DFT results

- monoclinic GeIrOsP3(110) slab (Pm, #6): r2SCAN surface energy 1.45 J/m²
- monoclinic LaS3Tl3(20-1) slab (P21/m, #11): r2SCAN+rVV10 surface energy 0.25 J/m²
- CaGeN2 (I-42d), (301) surface: r2SCAN surface energy 1.66 J/m²
- triclinic HgO8SmW2(001) slab (P-1, #2): r2SCAN+rVV10 surface energy 0.44 J/m²